Calculated properties

| crystal | space group | case | method | remark | result |
|---|---|---|---|---|---|
| CsBH2F2 | P1 | - | DFT (LDA) | - | E − E(Imm2 ordering) -20.94 meV atom⁻¹ |
| ScMnPt4 | F-43m | - | rMS-RPBEl | - | volume 16.9 Å^3/atom |
| L12 Pd3Sn | Pm-3m | - | AK13 | - | reflectivity R(λ = 589 nm) 67.60 %; real part of the complex refractive index at 589 nm 2.796; imaginary part of the refractive index at 589 nm 4.484; real part of the complex refractive index at 193 nm 1.349; imaginary part of the refractive index at 193 nm 1.623 |
| NiCo3 | P4/mmm | - | DFT (LDA) | - | magnetization M 1.38 μ_B/atom |
| Cs2PdHgBr6 | I4/mmm | -1% strain applied along the [100] axis | DFT (r2SCAN) | - | strain-induced change in total energy 0.219 meV atom⁻¹; axial stress under uniaxial loading (tensile positive) -0.178 GPa |
| ordered Cs2Rb2Zn0.5Hg0.5Bi2 | C2/m | at 1.5 GPa | DFT (r2SCAN) | - | volume 48.4 Å^3/atom |
| Mn3Sn | P63/mmc | - | DFT-PBEsol | - | volume 13.2 Å^3/atom |
| RhNi7 | Fm-3m | - | hybrid DFT (HSE06) | - | theoretical energy gap 0.00 eV |
| PtPdIr6Si4 | Pm | - | DFT (r2SCAN) | - | density ρ 15.87 g/cc; ⟨d_NN⟩ 2.421 angstrom; a-axis length 5.457 angstrom; cell length b 3.980 angstrom; c lattice constant 7.549 angstrom; lattice angle β of the conventional cell 90.05 degrees |
| TiTaRe4 | F-43m | - | SOGGA | - | formation enthalpy -0.10 eV/atom |
| GeSc2S2Te2 | Pmm2 | - | PET-OMat-S (machine-learned potential) | - | lowest zone-centre optic mode frequency (negative when imaginary) -162.1 cm⁻¹ |
| Hf4Pd4TlInSb2 | I-4 | - | hybrid DFT (HSE06) | - | theoretical E_g^dir 0.537 eV |
| pyrite-type GeN2 | Pa-3 | +0.5% biaxial strain in the (001) plane | DFT-PBEsol | - | volume 8.6 Å^3/atom |
| Fe3CuPtNi7 | Pmmm | - | SevenNet-0 (machine-learned potential) | - | Voigt–Reuss–Hill shear modulus 52.57 GPa; polycrystalline Young's modulus (Hill) 142.7 GPa; VRH Poisson's ratio 0.357; polycrystalline P-wave velocity 4.854 km/s; polycrystalline transverse sound velocity 2.291 km/s; elastic Debye temperature θ_D 339.4 K |
| NiCuAl | Imma | at 3 GPa | MACE-MPA-0 (machine-learned potential) | - | volume 12.5 Å^3/atom |
| C9H7P3 | P-1 | - | DD-RSH-CAM | - | theoretical E_g^dir 2.747 eV |
| LuCu5 | F-43m | at the lattice parameters of UCu5 | DFT-PBEsol | without LO-TO splitting | highest Γ-point phonon frequency 324 cm⁻¹ |
| Fe3NiSi4 | R3 | at 2.5 GPa | DFT-PBEsol | - | a-axis length 6.206 angstrom; c lattice constant 7.686 angstrom; density ρ 6.579 g/cc; ⟨d_NN⟩ 2.273 angstrom; shortest Fe nearest-neighbour distance 2.260 angstrom; first-shell Fe bond distance (max.) 2.729 angstrom |
| AgAuIn4 | Ama2 | - | HISS | doubtful | density of states N(E) averaged over approximately E_F ± 0.4 eV 0.283 states/eV per atom |
| Cs2AuBi | Cmcm | -3% biaxial strain in the (100) plane | GAM | - | hole eff. mass (directional harmonic avg.) 1.362 m0 |
| In4NSb3 | R3m | at 1.5 GPa | GAM | - | density of states N(E) averaged over approximately E_F ± 0.2 eV 0.181 states/eV per atom |
| CsK2TlCl4 | P2/m | +1% isotropic strain within the (010) plane | DFT (LDA) | - | volume 31.0 Å^3/atom |
| Ni7Sb | Fm-3m | - | PET-OMat-S (machine-learned potential) | - | Voigt–Reuss–Hill shear modulus 66.21 GPa; polycrystalline Young's modulus (Hill) 176.7 GPa; c11 232.9 GPa; c12 150.0 GPa; c44 90.67 GPa; VRH Poisson's ratio 0.334 |
| Pd5InSb | P4/mmm | - | PET-OMAD-S (machine-learned potential) | - | Voigt–Reuss–Hill shear modulus 51.33 GPa; polycrystalline Young's modulus (Hill) 138.2 GPa; c11 194.8 GPa; c12 115.5 GPa; c13 133.8 GPa; c33 195.5 GPa |